rhombohedral ScIr2Ga4 (space group R-3m, #166), (0001) face, 6.9-Å-thick slab
functional: TASK
calculated bandgap energy: 0.00 eV

trigonal SrLaIr2Ga2 (space group P-3m1, #164), (11-20) face, 4.3-Å-thick slab
functional: HSEsol
calculated bandgap energy: 0.00 eV

rhombohedral ordered W1.5Mo1.5Al (space group R32, #155), (10-10) face, 8.1-Å-thick slab
functional: DFT (r2SCAN)
calculated bandgap energy: 0.00 eV

tetragonal FePt2Ni (space group I-4m2, #119), (1 0 0) face, 9.3-Å-thick slab
functional: hybrid DFT (HSE06)
calculated bandgap energy: 0.00 eV

trigonal PbB2O3F2 (space group P31m, #157), two-dimensional crystal, 1-layer
functional: HSEsol
calculated bandgap energy: 5.23 eV

tetragonal TlGaSe2 (space group I4/mcm, #140), (1 0 0) face, 8.0-Å-thick slab
functional: GW (G0W0 from PBE)
calculated bandgap energy: 2.02 eV
measured: bulk TlGaSe2 (C2/c): band gap 1.93 eV (indirect)

tetragonal ZrTiGe (space group I4/mmm, #139), (0 0 1) face, 14.8-Å-thick slab
functional: hybrid DFT (HSE06)
calculated bandgap energy: 0.00 eV

orthorhombic YMoN3 (space group Ama2, #40), (1 0 0) face, 11.2-Å-thick slab
functional: HSEsol
calculated bandgap energy: 2.49 eV

hexagonal Ti6PtGe2 (space group P-62m, #189)
functional: hybrid DFT (HSE06)
calculated bandgap energy: 0.00 eV

SrPO3F (space group P21/c), (001) surface, 3.4 Å film
functional: hybrid DFT (HSE06)
calculated bandgap energy: 6.18 eV

trigonal Ni6Cu3Sn2Sb (space group P-3m1, #164), (10-10) face, 10.8-Å-thick slab
functional: r2SCAN+rVV10
calculated bandgap energy: 0.00 eV

IrCoCuAl, (110) surface slab, thickness of about 8 Å, with substitution of the outermost Al by Ru
functional: PBEsol+DMFT
calculated bandgap energy: 0.00 eV

HfZr2 (space group P6/mmm), (10-10) surface, 8.6 Å film
functional: hybrid DFT (HSE06)
calculated bandgap energy: 0.00 eV
measured: bulk HfZr2 (phase not stated): band gap 0 eV (a metal, no gap)

β-LiSn (space group I41/amd)
functional: DFT (r2SCAN)
calculated bandgap energy: 0.00 eV
measured: LiSn (P2/m): band gap 0 eV (metallic, no gap)

orthorhombic Pd2NiTe2 (space group Ibam, #72), (0 1 0) face, 11.3-Å-thick slab
functional: HISS
calculated bandgap energy: 0.00 eV

tetragonal MgZn2WN4 (space group I-42m, #121), (1 0 0) face, 7.0-Å-thick slab
functional: DFT (r2SCAN)
calculated bandgap energy: 0.40 eV

La2GeI2 (space group P-3m1), sheet, 1 layer
functional: r2SCAN+D3(BJ)
calculated bandgap energy: 0.66 eV

orthorhombic CsRbAs3 (space group Fmmm, #69)
functional: DFT (PBEsol)
calculated bandgap energy: 0.30 eV

tetragonal WPtAu (space group P4/nmm, #129)
functional: HSEsol
calculated bandgap energy: 0.00 eV

CsRb3Pt2Bi4 (space group Amm2)
functional: evGW0@PBEsol
calculated bandgap energy: 0.58 eV

SnS (space group P212121)
functional: hybrid DFT (HSE06)
calculated bandgap energy: 1.80 eV
measured: SnS (herzenbergite, Pnma): band gap 1.1 eV (indirect)

cubic Fr2TlAlF6 (space group Fm-3m, #225), (1 1 0) face, 6.4-Å-thick slab
functional: hybrid DFT (HSE06)
calculated bandgap energy: 6.07 eV

Sr4Mg2BiP3 (space group Cm)
functional: GW (G0W0 from HSE06)
calculated bandgap energy: 1.43 eV

L10 VPt, (1 1 0) face, 17.0-Å-thick slab
functional: hybrid DFT (HSE06)
calculated bandgap energy: 0.00 eV

tetragonal SbH4Br (space group P4/nmm, #129)
functional: DFT (LDA)
calculated bandgap energy: 3.10 eV

cubic ordered Mg0.25Cd0.75Te (space group Pm-3m, #221)
functional: DFT (r2SCAN)
calculated bandgap energy: 0.00 eV

monoclinic Cu3AgGa2Al2Te8 (space group C2, #5)
functional: DFT (PBEsol)
calculated bandgap energy: 0.18 eV

tetragonal SrZrO3 (space group I4/mcm)
functional: hybrid DFT (HSE06)
calculated bandgap energy: 5.23 eV

As2O3 (space group P21), sheet, 1 layer
functional: HSE06+D3
calculated bandgap energy: 5.05 eV
measured: bulk As2O3 (phase not stated): band gap 4.0 eV (approximate value)

rhombohedral IrCo2NiGa4 (space group R-3m, #166)
functional: HISS
calculated bandgap energy: 0.00 eV

orthorhombic Cd2ZnSeTe2 (space group Cmc2_1, #36), (1 0 0) face, 13.2-Å-thick slab
functional: hybrid DFT (HSE06)
calculated bandgap energy: 2.22 eV

orthorhombic K2SBr3Cl3 (space group Fmm2, #42)
functional: DFT (PBEsol)
calculated bandgap energy: 1.46 eV